revPBE predicts that orthorhombic PdNi3GeSi (Pmma, No. 51) has a density of states within about 0.4 eV of the Fermi energy of 0.587 states/eV per atom.

PBE+D3(BJ) gives ZrPt3Se5Te3 (P3m1) (+2% biaxial strain in the (0001) plane) a density of states within about 0.4 eV of the Fermi energy of 0.342 states/eV per atom, an E_strain of 8.419 meV/atom and an average in-plane stress (σxx + σyy)/2 (tensile > 0) of 2.921 GPa.

DFT-PBEsol gives Ag6BiSbO8 (P2) (on the lattice of Na6BiSbO8) (remark: doubtful) a density of states within about 0.4 eV of the Fermi energy of 0.406 states/eV per atom.

DFT-PBEsol predicts that CoZnO2 (P3m1) (-2.4% biaxial strain in the (0001) plane) (remark: doubtful) has a density of states within about 0.4 eV of the Fermi energy of 0.570 states/eV per atom and a spin polarization near EF of -69.74 %.

DFT (LDA) gives orthorhombic FeTeO4 (Cmmm, No. 65) (remark: not the ground state; doubtful) a density of states within about 0.4 eV of the Fermi energy of 0.517 states/eV per atom and a spin polarization near EF of -53.17 %.

rSCAN gives trigonal GaTaC2 (P3m1, No. 156) (constrained to the GaVC2 lattice) a density of states within about 0.4 eV of the Fermi energy of 0.284 states/eV per atom.

DFT (r2SCAN) gives cubic In (I-43m, No. 217) (remark: doubtful) a density of states within about 0.4 eV of the Fermi energy of 0.430 states/eV per atom.

DFT-PBE predicts that monoclinic ordered Hf0.5Zr0.5N (Cm, No. 8) has a density of states within about 0.4 eV of the Fermi energy of 0.319 states/eV per atom and a total energy with respect to the C2/m configuration with 50% unlike-atom pairs of -0.310 meV/atom.

PBE+D3(BJ) gives Al3B5As8 (P3m1) a density of states within about 0.4 eV of the Fermi energy of 0.310 states/eV per atom.

r²SCAN+D3(BJ) predicts that monoclinic W3NbS4Te4 (Pm, No. 6) (+1.2% (010) biaxial strain) has a density of states within about 0.4 eV of the Fermi energy of 0.317 states/eV per atom, an E_strain of 1.770 meV/atom and an average in-plane stress (σxx + σyy)/2 (tensile > 0) of 0.819 GPa.

DFT-PBE gives monoclinic TiNbN2 (C2/m, No. 12) (-3% (001) biaxial strain) a density of states within about 0.4 eV of the Fermi energy of 0.417 states/eV per atom.

DFT-PBEsol gives tetragonal La4FeCo3Si4 (I-42m, No. 121) a density of states within about 0.4 eV of the Fermi energy of 0.634 states/eV per atom, a spin polarization near EF of 3.92 % and a maximum local spin moment of 0.231 μB.